compound, system, method, remark, result
hydroxylated α-Al₂O₃(0001) surface with 15.3 bridging OH groups per nm², "ordered monolayer of the aminosilane C15H35NSi (O-H* + R-SiMe2(NMe2) → O-SiMe2R* + HNMe2, R = undecyl), Γ = 2.56 molecules nm⁻², 2/cell", rev-vdW-DF2, this kind of calculation missed its lab check, "monolayer height, measured from the uncoated surface's highest atom to the molecules' highest atom with H omitted 9.6 Å"
gaseous Hf(MeCp)⁻, "triplet, anion of: (methylcyclopentadienyl)hafnium", ωB97X-D3(BJ), a ground state's spin is unsure; more diffuse functions might bind the anion more, net atomic charge of hafnium in the Hirshfeld scheme -0.39 e; net charge on the methylcyclopentadienyl ligand from Hirshfeld population analysis -0.61 e; Hirshfeld spin on Hf 1.41; Hirshfeld spin population on the MeCp ligand 0.59
a bilayer of WSSe (S-W-Se from the bottom) on WSSe (Se-W-S from the bottom) sliding from AbA BcB to AbA CaC stacking, "sites lettered from the bottom, anions in capitals", HSE06-D3(BJ) on r²SCAN+rVV10 geometries, not checked against measurements, "Δ(V_vac,top − V_vac,bottom) 113.9 mV; switchable 2D polarization (half the absolute change in out-of-plane dipole moment per unit area) 0.504 pC/m"
gas-phase reaction Ge(NH2)(NMe2)3 → Ge(NH2)(NMe2)2 + NMe2, -, PBE0-D3(BJ), -, "r(Ge-N), leaving ligand, reactant geometry 1.829 Å; total Wiberg-Mayer bond index to the leaving ligand 0.82; relaxed force constant of the bond that breaks 316 N/m; net Bader charge on the leaving group in the reactant -0.55 e; vertical electronic dissociation energy (unrelaxed fragments) 326 kJ/mol"
bare Ru(0001) surface, "reaction [C4H9S]* + AlMe3 → Me* + [C4H9S]AlMe2* (AlMe3 = trimethylaluminium) at a full inhibitor layer of butanethiol (bound by BuSH → C4H9S* + ½ H2; 5.7 per nm²), less one molecule per cell,, 10 Pa gas pressure, 1.57 nm² cell", transition-state theory on r²SCAN+rVV10, "not checked against measurements; from a constrained structure, not a true saddle; the top may be a constrained point on the way into the layer; with estimated vibrations", "log10 of the frequency factor for reaction of the adsorbed molecule in s⁻¹ at 250 °C 12.1; log k (base 10, k in s⁻¹) for the surface reaction from the adsorbed state at 250 °C 9.6"
amorphous InGaZnO4 of low density (4.75 g/cm³), "O atom (bonded to 3 In and 1 Ga; 2.47 Å from the defect) at interstitial H (charge -1; as H on metal; nearest metals In at 1.9 Å, Zn at 1.9 Å, In at 2.3 Å, Ga at 3.1 Å and In at 3.3 Å)", DFT (r2SCAN), "not checked against measurements; a learned potential made the glass; usually not the lowest form at this charge; includes a lasting rearrangement of the glass; without the cell's charged background, about 0.2 eV higher per unit of positive charge; with the core hole its sign may differ", initial-state O 1s binding energy relative to the average for oxygen in the defect-free film 0.02 eV; initial-state oxygen 1s core-electron binding energy minus that of the same atom without the defect 0.03 eV
an isolated pair of neutral Cl and Ru atoms, "lowest electronic state found, relative to the separate atoms", scalar-relativistic MP2, not checked against measurements, interatomic potential at 0.35 Å 3710.3 eV; interatomic potential at 0.4 Å 2587.7 eV; interatomic potential at 0.45 Å 1847.2 eV; interatomic potential at 0.5 Å 1357.0 eV; interatomic potential at 0.6 Å 779.9 eV; interatomic potential at 0.7 Å 473.8 eV
an O vacancy near the interface of amorphous HfO2 on amorphous InGaZnO4, "6.3 Å into the amorphous InGaZnO4 from interface 1, total charge +2, reaction: H in the O vacancy + H on a nearby anion → the vacancy + H2", hybrid DFT (HSE06), one path at one site in one model; the H2 is bound to the site; a doubtful saddle; no saddle lies above both ends; not checked against measurements, forward activation energy 1.62 eV
gaseous Co(EtCp)2, name: bis(ethylcyclopentadienyl)cobalt, PBE0-D3(BJ)//ωB97X-D3(BJ), the double hybrid and the other functionals disagree, vertical ionization potential 5.42 eV; adiabatic ionisation energy 5.19 eV
free pair of neutral potassium and rubidium atoms, "lowest-lying state found, taken as positive with the positive pole at Rb", scalar-relativistic r²SCAN, -, μ at 2 Å separation 0.58 D; μ at 2.2 Å separation 0.64 D; μ at 2.4 Å separation 0.64 D; μ at 2.6 Å separation 0.63 D; μ at 2.8 Å separation 0.61 D; μ at 3 Å separation 0.61 D
gaseous SbI, name: antimony monoiodide, binary-encounter-Bethe (BEB) theory on Hartree-Fock orbitals with an ωB97M-V threshold, not checked against measurements, maximum total ionisation cross section by electron impact 10.7 Å²; electron energy at which the ionization cross section peaks 48 eV
gas-phase dissociation GaCl(NMe2) → Ga(NMe2) + Cl, -, CCSD(T)//ωB97X-D3(BJ), not checked against measurements, bond dissociation energy at 0 K 2.43 eV